[r2SCAN+rVV10] (-111)-oriented monoclinic HfO2 after surface hydroxylation (2.3 × 10¹⁴ terminal and 2.3 × 10¹⁴ bridging OH groups/cm²), Si atom (in C4H11O3Si; bonded to 3 O, and to 2 O of the surface) of the adsorbed product of the step O-Si(OEt)3* + H2O → O-Si(OH)(OEt)2* + EtOH (earlier: Si(OEt)4 binds at O-H and loses OEt as EtOH), coverage 0.76 per nm² (remark: the product may have lower forms): d_min(Si–O) = 1.68 Å, length of the longest silicon–oxygen bond = 1.75 Å, length of the shortest bond from silicon to surface oxygen = 1.64 Å, maximum Si–O bond distance to the substrate = 1.84 Å, Δz above the uppermost heavy atom of the adsorbate-free surface = 0.4 Å